First-principles data

TaCuGe (Pnma), (001) surface, 3.7 Å film
functional: HSE
density of states within about 0.2 eV of the Fermi level: 0.555 states/eV per atom

Y5Te, slab model of the (110) surface, thickness t ≈ 13 Å
functional: GGA-PBEsol
density of states within about 0.2 eV of the Fermi level: 1.403 states/eV per atom

CoPdSi4 (No. 166), (11-20) face, film thickness 3.9 Å
functional: optB88-vdW
density of states within about 0.2 eV of the Fermi level: 0.442 states/eV per atom

WPt3Ni, slab model of the (010) surface, film thickness ~14 Å, plane indexed on the ordered lattice, Ir replacing the outermost Pt atoms
functional: HSE
density of states within about 0.2 eV of the Fermi level: 0.548 states/eV per atom